Calculated properties

Calculations on a surface Al atom (bonded to 3 O, and to C of the adsorbate; 0.3 Å above the adsorbate-free surface's top heavy atom) beside intact adsorbed thiophene on clean α-Al2O3(0001) slab (surface coverage 0.73 nm⁻²) with HSE06 ΔSCF on r2SCAN+rVV10 geometries (remark: its lab check passed, but had no case like this; its calibration, in a metal, may not carry over) yield a core-level Al 2p3/2 binding energy (from the vacuum level of the adsorbate-free surface, calibrated to one measured line) of 78.45 eV.